Calculated properties

At the DFT (r2SCAN) level, IrRh2S6 (C2/m) shows a states at Fermi level with spin-orbit coupling of 0.25 per eV per atom and a cohesive energy with spin-orbit coupling of 4.34 eV/atom.